At the r2SCAN+rVV10 level, wurtzite AlN co-doped with Mg (16.7% of cation sites) and Hf (16.7% of cation sites) (biaxially strained (-1%) (0001) film, single Al32Mg8Hf8N48 SQS, coherent polarization reversal through the layered hexagonal phase) shows an average displacement of the anions with respect to the cations of 1.164 Å and an effective anion charge averaged over the switching path of -2.97 e.

According to r2SCAN+rVV10, polar orthorhombic ZrO2 (space group 29) with a cation-site Ti fraction of 12.5% (biaxially strained (+2%) (111) film, single Zr28Ti4O64 SQS, coherent polarization reversal through the tetragonal structure) (remark: the polar phase is strongly distorted) has an average displacement of the anions with respect to the cations of 0.435 Å and an effective anion charge averaged over the switching path of -1.94 e.

At the r2SCAN+rVV10 level, Ba/Ta co-substituted Pca2₁ HfO2 (Ba on 3.12% of cation sites, Ta on 6.25% of cation sites) (no applied stress, one quasirandom Hf29Ta2BaO64 supercell, single-domain homogeneous reversal, Pbcm-mediated, O crossing from one side of the cation planes to the other) shows an average displacement of the anions with respect to the cations of 0.689 Å and an effective anion charge averaged over the switching path of -2.04 e.

At the r2SCAN+rVV10 level, Si/Sn co-substituted Pca2₁ ZrO2 (Si on 3.12% of cation sites, Sn on 3.12% of cation sites) (no applied stress, one quasirandom Zr30SiSnO64 supercell, single-domain homogeneous reversal, Pbcm-mediated, O crossing from one side of the cation planes to the other) shows an average displacement of the anions with respect to the cations of 0.838 Å and an effective anion charge averaged over the switching path of -2.02 e.

According to r2SCAN+rVV10, Zn/Mo co-substituted Pca2₁ ZrO2 (Zn on 6.25% of cation sites, Mo on 6.25% of cation sites) (fully relaxed at zero stress, one Zr28Zn2Mo2O64 special quasirandom structure, uniform switching path that exchanges the polar and spacer layers) has an average displacement of the anions with respect to the cations of 0.490 Å and an effective anion charge averaged over the switching path of -1.98 e.

According to r2SCAN+rVV10, polar orthorhombic (Pca21) ZrO2 with Zn on 6.25% of the cation sites and W on 6.25% of the cation sites (stress-free, one quasi-random Zr28Zn2W2O64 cell, uniform polarization reversal through the tetragonal structure) has an average displacement of the anions with respect to the cations of 0.549 Å and an effective anion charge averaged over the switching path of -1.99 e.

At the r2SCAN+rVV10 level, polar orthorhombic (Pca21) ZrO2 with Ga on 6.25% of the cation sites and compensating vacancies on 1.56% of the O sites ((001) film at -1% biaxial strain, one quasi-random Zr30Ga2O63 cell, uniform polarization reversal with oxygen crossing the cation planes, through Pbcm) shows an average displacement of the anions with respect to the cations of 0.752 Å and an effective anion charge averaged over the switching path of -1.98 e.

According to r2SCAN+rVV10, vacancy-compensated Mg-doped Pca2₁ ZrO2, Mg on 6.25% of cation sites and vacancies on 3.12% of O sites (biaxially strained (+2%) (001) film, single Zr30Mg2O62 SQS, coherent polarization reversal through the tetragonal structure) (remark: the tetragonal structure is distorted) has an average displacement of the anions with respect to the cations of 0.448 Å and an effective anion charge averaged over the switching path of -1.90 e.

According to r2SCAN+rVV10, polar orthorhombic (Pca21) ZrO2 with Gd on 12.5% of the cation sites and F on 6.25% of the anion sites (fully relaxed at zero stress, one Zr28Gd4O60F4 special quasirandom structure, uniform switching path that exchanges the polar and spacer layers) has an average displacement of the anions with respect to the cations of 0.551 Å and an effective anion charge averaged over the switching path of -1.91 e.

According to r2SCAN+rVV10, polar orthorhombic (Pca21) HfO2 with Ce on 6.25% of the cation sites ((001) film at +1% biaxial strain, one quasi-random Hf30Ce2O64 cell, uniform polarization reversal through the tetragonal structure) (remark: the tetragonal structure is distorted) has an average displacement of the anions with respect to the cations of 0.542 Å and an effective anion charge averaged over the switching path of -1.90 e.

At the r2SCAN+rVV10 level, vacancy-compensated Be-doped Pca2₁ HfO2, Be on 3.12% of cation sites and vacancies on 1.56% of O sites ((001)-oriented film at -2% epitaxial strain, biaxial, one Hf31BeO63 special quasirandom structure, uniform switching in which polar layers become spacers and vice versa) shows an average displacement of the anions with respect to the cations of 0.527 Å and an effective anion charge averaged over the switching path of -2.06 e.

According to r2SCAN+rVV10, polar orthorhombic (Pca21) HfO2 with Sr on 3.12% of the cation sites and Mo on 3.12% of the cation sites (stress-free, one quasi-random Hf30SrMoO64 cell, uniform polarization reversal with oxygen crossing the cation planes, through Pbcm) has an average displacement of the anions with respect to the cations of 0.698 Å and an effective anion charge averaged over the switching path of -2.04 e.